DFT results

Calculations on a substitutional antimony impurity at the selenium site (Sb_Se) in bulk Janus 3R-MoSSe (25% Sb doping) with PBE+D3(BJ) yield a lattice constant a of 3.251 Å, a lattice constant c of 18.16 Å, a mean distance from the doped site to its 3 nearest neighbours of 2.745 Å and a change in volume per atom of 0.413 %.